DFT results

Q: What does DFT (r2SCAN) give for the (11-20) surface of Bi2AuPt in R-3m (d_slab = 8.0 Å)?
A: The work function Φ is 4.38 eV.

Task: estimate the sX-LDA result for the (110) surface of ordered PbSnS0.5Se1.5 in P4mm (d_slab = 11.9 Å).
Answer: CBM depth below vacuum 3.59 eV

Q: What does HISS give for a (100) film of CuNb2O6 (about 11 Å thick (on the ordered crystal's own axes), with S for the outermost O)?
A: The magnetic moment is 0.11 μ_B/atom.

Task: estimate the SOGGA result for Fe2USi2 in I4/mmm.
Answer: density of states within about 0.2 eV of the Fermi energy 0.779 states/eV per atom, spin polarisation of the electronic states near the Fermi level -10.34 % and maximum local spin moment 0.386 Bohr magnetons

Task: estimate the PET-OMat-S (machine-learned potential) result for ordered RhZn2Ge0.5Si0.5 in P-6m2.
Answer: mean atomic volume 15.3 Å3/atom

Task: estimate the HISS result for a 2D form of SnTeS4 in Pmn2_1 (3-layer stack).
Answer: CBM depth below vacuum 4.98 eV

Q: What does DFT-PBEsol give for AuCu3Ba2P8 in C2?
A: The mean atomic volume is 20.4 Å3/atom.

Q: What does DFT-PBEsol give for a neutral F interstitial in CuSbF6 in R-3 (32-atom cell) (remark: doubtful: it relaxed to a cell whose proportions differ from the given one's by over 8%)?
A: The density of states within about 0.4 eV of the Fermi energy is 0.308 states/eV per atom, the spin polarisation of the electronic states near the Fermi level is -55.01 %, the total magnetization of the cell is 1.045 Bohr magnetons and the maximum local spin moment is 0.301 Bohr magnetons.

Q: What does HISS give for a neutral vacant N site (VN) (site 6 of 8) in ZnN6 in C2 (42 atoms per supercell)?
A: The calculated largest gap near EF is 3.294 eV, the calculated E_gap (HOMO-LUMO) is 3.294 eV, the total magnetization of the cell is 1 Bohr magnetons and the maximum local spin moment is 0.220 Bohr magnetons.

Task: estimate the MACE-MPA-0 (machine-learned potential) result for Ti4N3 in R-3m (remark: doubtful: the cell is unstable against strain in DFT).
Answer: compression modulus 219 GPa

Task: estimate the hybrid DFT (HSE06) result for Sc replacing Zr (ScZr) in AuZr2B2 in Cmmm (1 out of 12).
Answer: density of states within about 0.4 eV of the Fermi energy 0.387 states/eV per atom

Task: estimate the rVV10 result for the (10-10) surface of AgPt8 in P-31m (d_slab = 8.3 Å).
Answer: density of states within about 0.2 eV of the Fermi energy 1.751 states/eV per atom

Task: estimate the rev-vdW-DF2 result for the (010) surface of fergusonite lutetium orthoniobate in C2/c (d_slab = 16.2 Å).
Answer: calculated energy band gap 3.35 eV

Task: estimate the DFT (r2SCAN) result for ScGaO3 in P63cm.
Answer: mean atomic volume 11.0 Å3/atom

Task: estimate the MACE-MPA-0+D3(BJ) (machine-learned potential) result for a neutral Ba vacancy in Ba2GaNbO6 in P4/mmm (30-atom cell, from the pure elements).
Answer: ΔEf 8.35 eV

Task: estimate the r2SCAN+D3(BJ)-ATM result for Hf2CN4 in P-3m1.
Answer: mean atomic volume 12.2 Å3/atom

Task: estimate the DFT (r2SCAN) result for Ru substituting for Zn in ZnO in F-43m (1 in 16).
Answer: a-axis lattice constant 4.582 angstrom, ⟨d⟩ from the doped site to its 4 NNs 2.113 angstrom and ΔV/V (per-atom volumes) 1.923 %

Task: estimate the optB86b-vdW result for magnesium hexafluorostannate (MgSnF6) in R-3.
Answer: calculated largest gap near EF 5.302 eV and calculated E_gap (HOMO-LUMO) 5.302 eV

Task: estimate the PET-OMat-S (machine-learned potential) result for AgCuNiSn in R-3m.
Answer: frequency of the lowest Γ-point optical mode (negative values denote imaginary frequencies) 53.53 cm^-1

Q: What does DFT-PBEsol give for Sb replacing Te (SbTe) in MnPd2Te4 in I4_1/amd (1 out of 16)?
A: The substitution energy E_sub is 0.23 eV.

Task: estimate the optPBE-vdW result for Cd substituting for Bi in Bi2Pt2O7 in Fd-3m (1 in 8) (remark: doubtful: it includes the strain energy of another functional's geometry).
Answer: substitution energy E_sub 0.08 eV

Q: What does r2SCAN+D4 give for ordered In0.5Ga0.5As0.5Sb0.5 in P222_1?
A: The calculated E_gap (HOMO-LUMO) is 0.000 eV.

Task: estimate the hybrid DFT (HSE06) result for a neutral O interstitial defect (O_i) in Al8Ir2Mo in Immm (44 atoms per supercell).
Answer: density of states within about 0.4 eV of the Fermi energy 0.171 states/eV per atom

Q: What does DFT (r2SCAN) give for InAg2Au3 in P-6m2?
A: The a-axis lattice constant is 2.997 angstrom, the cell parameter along the c axis is 14.15 angstrom, the ρ_calc is 13.90 g/cm^3, the ⟨dNN⟩ is 2.901 angstrom and the shortest nearest-neighbor distance is 2.877 angstrom.